| Crystal | Symmetry | Theory | Theoretical widest gap near the Fermi level [eV] | Theoretical gap between filled and empty levels [eV] | measured |
|---|---|---|---|---|---|
| cubic BaSnO3 | Pm-3m | PBEsol | 0.855 | 0.855 | band gap 3.0 eV |